Crystal	Functional	Remark	Rate per path of the adatom exchange mechanism with a surface-layer atom at 25 °C [s⁻¹]	Rate per path of the adatom exchange mechanism with a surface-layer atom at 100 °C [s⁻¹]	Rate per path of the adatom exchange mechanism with a surface-layer atom at 250 °C [s⁻¹]	Rate per path of the adatom exchange mechanism with a surface-layer atom at 400 °C [s⁻¹]
a single Cu adatom on Cu(111) with W in a quarter of its top layer	transition-state theory on r²SCAN+rVV10 with PBEsol's prefactor	not checked against measurements; the added element's arrangement is assumed; the prefactor is assumed, and may be tenfold off	4100	230000	2.2e+07	2.8e+08